DFT results

LAK on r²SCAN geometries run on amorphous InGaZnO4, Zn atom (bonded to 5 O; 3.03 Å from the defect) at an O vacancy holding two H (charge +2; as one H on metal and a hydroxyl; the missing O was bonded to 3 In and 1 Zn; nearest metals Zn at 1.7 Å, In at 2.2 Å, In at 2.3 Å, In at 2.5 Å and Zn at 3.0 Å) (remark: such values missed their lab check; a learned potential made the glass) finished: ⁶⁷Zn quadrupole coupling C_Q (eQV_zz/h) = 21.9 MHz
LAK on r²SCAN geometries run on non-crystalline In-Zn oxide of metal composition In:Zn = 1:5, Zn atom (bonded to 4 O; 2.70 Å from the defect) at interstitial H (charge +1; as a hydroxyl; nearest metals Zn at 2.5 Å, Zn at 2.5 Å, Zn at 2.5 Å, Zn at 2.6 Å and Zn at 2.7 Å) (remark: such values missed their lab check; a learned potential made the glass) finished: ⁶⁷Zn quadrupole coupling C_Q (eQV_zz/h) = 18.4 MHz
LAK on r²SCAN geometries run on amorphous indium gallium zinc oxide with an atomic ratio of In:Ga:Zn = 2:1:2, Zn atom (bonded to 4 O at 1.92 to 2.04 Å), defect-free, melt-quenched sample 2 (remark: such values missed their lab check; a learned potential made the glass; the sign means little, as η is near 1) finished: ⁶⁷Zn quadrupole coupling C_Q (eQV_zz/h) = -17.3 MHz
HSE06 on r²SCAN geometries run on amorphous In-Ga-Zn oxide (In:Ga:Zn = 1:3:2), Zn atom (bonded to 4 O; 3.90 Å from the defect) at an O vacancy holding one H (charge +1; as H on metal; the missing O was bonded to 1 In and 2 Ga; nearest metals Ga at 1.9 Å, Ga at 1.9 Å, In at 2.7 Å, Zn at 3.4 Å and In at 3.5 Å) (remark: such values missed their lab check; a learned potential made the glass) finished: ⁶⁷Zn quadrupole coupling C_Q (eQV_zz/h) = -20.7 MHz
LAK on r²SCAN geometries run on amorphous indium gallium zinc oxide with an atomic ratio of In:Ga:Zn = 1:3:6, Zn atom (neighbours O at 1.92, 1.97 and 1.99 Å; H at 1.79 Å; nearest metal Zn at 2.88 Å; 1.79 Å from the defect) at an O vacancy holding one H (charge +1; as H on metal; the missing O was bonded to 1 In and 2 Zn; nearest metals Zn at 1.9 Å, In at 2.1 Å, Zn at 2.4 Å, Zn at 3.0 Å and Zn at 3.0 Å) (remark: such values missed their lab check; a learned potential made the glass) finished: ⁶⁷Zn quadrupole coupling C_Q (eQV_zz/h) = 21.5 MHz, η (EFG) = 0.74
LAK on r²SCAN geometries run on amorphous In-Ga-Zn oxide (In:Ga:Zn = 5:1:6), Zn atom (bonded to 4 O at 1.97 to 2.06 Å), defect-free, quenched sample 1 (remark: such values missed their lab check; a learned potential made the glass) finished: ⁶⁷Zn quadrupole coupling C_Q (eQV_zz/h) = 32.9 MHz
LAK on r²SCAN geometries run on amorphous indium gallium zinc oxide with an atomic ratio of In:Ga:Zn = 2:1:3, Zn atom (bonded to 5 O; 3.39 Å from the defect) at interstitial H (charge -1; as a hydroxyl; nearest metals Zn at 2.5 Å, Zn at 2.6 Å, In at 2.7 Å, In at 2.9 Å and Zn at 2.9 Å) (remark: such values missed their lab check; a learned potential made the glass; it may ionize in a larger cell; metals trap two of the electrons, and in HSE06 such forms are almost never as stable as charge +1) finished: ⁶⁷Zn quadrupole coupling C_Q (eQV_zz/h) = -28.1 MHz
r2SCAN run on non-crystalline In-Zn oxide of metal composition In:Zn = 1:1, Zn atom (bonded to 4 O; 2.78 Å from the defect) at interstitial H (charge -1; as H on metal; nearest metals Zn at 1.7 Å, In at 1.8 Å, Zn at 2.7 Å, Zn at 2.8 Å and Zn at 2.8 Å) (remark: such values missed their lab check; a learned potential made the glass; usually not the lowest form at this charge) finished: ⁶⁷Zn quadrupole coupling C_Q (eQV_zz/h) = 22.6 MHz, η (EFG) = 0.70
r2SCAN run on amorphous In-Ga-Zn oxide (In:Ga:Zn = 2:1:1), Zn atom (bonded to 4 O; 3.35 Å from the defect) at an O vacancy holding one H (charge +1; as H on metal; the missing O was bonded to 1 Ga and 2 Zn; nearest metals Ga at 1.9 Å, Zn at 2.0 Å, Zn at 2.8 Å, Zn at 3.0 Å and Zn at 3.3 Å) (remark: such values missed their lab check; a learned potential made the glass) finished: ⁶⁷Zn quadrupole coupling C_Q (eQV_zz/h) = -11.1 MHz, η (EFG) = 0.59
r2SCAN run on amorphous In-Zn oxide (In:Zn = 1:3), Zn atom (bonded to 5 O at 1.97 to 2.22 Å), defect-free, quenched sample 2 (remark: such values missed their lab check; a learned potential made the glass) finished: ⁶⁷Zn quadrupole coupling C_Q (eQV_zz/h) = 20.9 MHz, η (EFG) = 0.64
r²SCAN with semicore states run on non-crystalline Ga-Zn oxide of metal composition Ga:Zn = 1:2, Zn atom (bonded to 4 O at 1.93 to 2.11 Å), defect-free, melt-quenched sample 2 (remark: such values missed their lab check; a learned potential made the glass) finished: ⁶⁷Zn quadrupole coupling C_Q (eQV_zz/h) = 22.1 MHz
HSE06 on r²SCAN geometries run on non-crystalline In-Zn oxide of metal composition In:Zn = 2:1, Zn atom (bonded to 4 O; to 5 O without the defect; 2.29 Å from the defect) at an O vacancy holding two H (charge 0; as two H on metals; the missing O was bonded to 2 In and 2 Zn; nearest metals In at 2.1 Å, Zn at 2.2 Å, Zn at 2.3 Å, In at 2.3 Å and Zn at 3.3 Å) (remark: such values missed their lab check; a learned potential made the glass) finished: ⁶⁷Zn quadrupole coupling C_Q (eQV_zz/h) = 25.6 MHz